YSi (yttrium monosilicide) in Cmcm, single Y self-diffusion hop by the vacancy mechanism, 3.54 Å hop along (0, 0.28, -0.5) in fractional coordinates / RPBE (remark: not checked against measurements) / forward hop barrier 2.51 eV